Calculated properties

formula & symmetry & case & theory & remark & result \\
\hline
4H-silicon carbide & P6_3mc, #186 & Mg-for-Si substitution neighboring a vanadium-for-Si substitution & HSE & - & association energy (Mg(Si)^0 + V(Si)^+ ⇌ (Mg(Si)-V(Si))^+, positive = bound) 0.55 eV; association energy (Mg(Si)^- + V(Si)^+ ⇌ (Mg(Si)-V(Si))^0, positive = bound) 0.90 eV; association energy (Mg(Si)^- + V(Si)^0 ⇌ (Mg(Si)-V(Si))^-, positive = bound) 1.27 eV; association energy (Mg(Si)^2- + V(Si)^0 ⇌ (Mg(Si)-V(Si))^2-, positive = bound) 0.39 eV \\
diamond (carbon) & - & N–S complex (N(C)–S(C)) & r²SCAN & - & association energy (N(C)^+ + S(C)^+ ⇌ (N(C)-S(C))^2+, positive = bound) 0.30 eV; association energy (N(C)^0 + S(C)^+ ⇌ (N(C)-S(C))^+, positive = bound) 2.87 eV \\
A-type lanthana & - & Hf–vacancy complex (Hf(La)–Va(La)) & r²SCAN & - & association energy (Hf(La)^+ + Va(La)^3- ⇌ (Hf(La)-Va(La))^2-, positive = bound) 0.75 eV \\
monoclinic hafnia & - & Zr–H complex (Zr(Hf)–H(i)) & PBE0 & - & association energy (Zr(Hf)^0 + H(i)^+ ⇌ (Zr(Hf)-H(i))^+, positive = bound) 0.00 eV; association energy (Zr(Hf)^0 + H(i)^- ⇌ (Zr(Hf)-H(i))^-, positive = bound) 0.07 eV \\
wurtzite gallium(III) nitride & - & Al–Mg complex (Al(Ga)–Mg(Ga)) & r²SCAN & - & association energy (Al(Ga)^0 + Mg(Ga)^- ⇌ (Al(Ga)-Mg(Ga))^-, positive = bound) 0.03 eV \\
α-quartz SiO2 & P3221 & B on Si's site next to N on O's site & HSE & - & association energy (E_F at midgap, positive = bound) 0.08 eV; association energy (E_F at the CBM, positive = bound) -1.77 eV; association energy (neutral defects, positive = bound) 1.73 eV \\
silicon-I & - & B–Li complex (B(Si)–Li(i)) & HSE & - & association energy (B(Si)^- + Li(i)^+ ⇌ (B(Si)-Li(i))^0, positive = bound) 0.49 eV \\
corundum (aluminum oxide) & - & C–Si complex (C(Al)–Si(Al)) & PBE0 & the host may rearrange around C_Al(-2) & association energy (C(Al)^2- + Si(Al)^+ ⇌ (C(Al)-Si(Al))^-, positive = bound) 1.69 eV \\